Simulation summary

DFT-LDA run on Ca2In4O7N in P1, No. 1, long dopant–dopant distance finished: net spin magnetization integrated over the cell = 2 μB, max. atomic spin moment ms = 0.437 μB
r²SCAN run on Rh8Al5Ga3 in P1, No. 1 finished: mean separation ⟨d⟩ between gallium and its 13 closest neighbors = 2.761 Å